Within DFT (r2SCAN), O6Sn2Zr (Cmmm) is found to have an enthalpy of formation of -2.5 eV atom⁻¹.
Within hybrid DFT (HSE06), B6OsReRu (Ama2) is found to have a net magnetic moment μ of 0.0 μB per atom.
NaRh3Ga2 (P6/mmm) was studied in DFT (r2SCAN), where its modulus of rigidity equals 54 GPa and its elastic modulus (E) equals 142 GPa.
Ba2GeP4 (I-42d) was studied in DFT (r2SCAN), where its mean atomic volume equals 27 Å^3/atom.
Within hybrid DFT (HSE06), AgAl4Ba4O15Y3 (P6_3mc) is found to have a calculated band gap Eg of 4.7 eV.
The (221) surface of Pb2TiO4 (P42/mbc) was studied in DFT (r2SCAN) (remark: perhaps lowered by a distortion), where its E_surf equals 0.5 J/m².
Within DFT (r2SCAN), AlSi2As (R3m) (temperature: 300) is found to have a r2SCAN BTE lattice thermal conductivity along c at 300 K of 54.45 W m⁻¹ K⁻¹.
MgMnF6 (R-3) (temperature: 300) was studied in r²SCAN+U, where its Γ_4ph/Γ_total of heat-carrying phonons at 300 K (r2SCAN+U, BTE) equals 14.1 % and its thermal-conductivity-weighted median phonon mean free path Λ50 at 300 K (Boltzmann transport, r2SCAN with Hubbard U) equals 29.8 nm.
NiP3Si4 (R3m) (spin-orbit: if heavy) was studied in linear response in r²SCAN, where its λe-ph equals 0.18.
As2HgMg2 (Ibca) was studied in r²SCAN+rVV10, where its mean atomic volume equals 24 Å^3/atom.
Within r²SCANh, Zr3N4 (Fd-3m) is found to have a calculated min. direct gap of 1.77 eV, a D_calc of 5.77 g/cm3 and an energy relative to competing phases of 44 meV per atom. In the lab, Zr3N4 (cubic (c-Zr3N4), I-43d) shows a band gap of 1.6 eV. In the lab, Zr3N4 (phase not stated) shows a density of 5.9 g/cm³.
Within r²SCAN+U, AlCrO2(OH)2 (Pm) is found to have a modulus of rigidity of 133 GPa and an elastic modulus (E) of 321 GPa.
Within r²SCAN+rVV10, HfTi2B6 (P6/mmm) is found to have a bulk modulus B0 of 261 GPa.
Within r²SCAN+rVV10, Bi5Ge3O30Pd2Sb5 (P312) is found to have a net magnetic moment μ of 0.0 μB per atom.
AlAsGe2Si2 (P3m1) (temperature: 300) was studied in Boltzmann equation in r²SCAN+rVV10, where its r²SCAN+rVV10 κl,avg at T = 300 K equals 92.5 W m⁻¹ K⁻¹, its smallest eigenvalue of the κL tensor at 300 K (r2SCAN-BTE) equals 82.77 W m⁻¹ K⁻¹, its ratio of largest to smallest principal lattice thermal conductivity at 300 K from the phonon Boltzmann equation at the r²SCAN level equals 1.18, its mean relative phonon linewidth at 300 K (BTE, r2SCAN) equals 0.19 % and its ratio of coherence conductivity κc to total lattice thermal conductivity κL at 300 K (BTE with the r2SCAN functional) equals 0.19 %.
Within PBE0, La2MgO4 (Cmce) is found to have a static dielectric constant κ of 39.